PBEsol+DMFT predicts that RuSF in P3m1 has a long-time d-shell moment in the paramagnet (maximum over sites) of 0.281 Bohr magnetons, an instantaneous d-shell moment (maximum over sites) of 1.510 Bohr magnetons and a quasiparticle mass renormalization of 1.284.

HSE06 hybrid DFT predicts that L12 Pd3Pt in Pm-3m has a near-Fermi-level density of states (DOS, window half-width ≈ 0.4 eV) of 1.277 states/eV per atom.